Within DFT (r2SCAN), Cu substituting for Si at the Σ5 (310)[001] symmetric tilt grain boundary in fluorite CoSi2 (in the boundary plane on an Si site, 1 solute per 0.89 nm²) (remark: not checked against measurements) is found to have a solute segregation energy, referenced to a substitutional site in bulk CoSi2 (negative values favour segregation) of -1.13 eV.